Ba2Pd4AuBi3 in P-4m2 was studied in r2SCAN+rVV10, where its V_zz(Ba) equals -1.69 ×10²¹ V/m², its asymmetry parameter of the electric field gradient at Ba equals 0.24, its magnitude of the Ba quadrupole coupling constant equals 9.64 MHz and its maximum barium nuclear quadrupole resonance (NQR) frequency equals 4.87 MHz.
Li3MnSiO4(CO3) in P21/m was studied in r2SCAN+U, where its V_zz(Mn) equals -2.45 ×10²¹ V/m², its asymmetry parameter of the electric field gradient at Mn equals 0.30, its magnitude of the Mn quadrupole coupling constant equals 19.6 MHz, its maximum manganese nuclear quadrupole resonance (NQR) frequency equals 5.77 MHz, its V_zz(Si) equals 1.83 ×10²¹ V/m² and its asymmetry parameter of the electric field gradient at Si equals 0.17.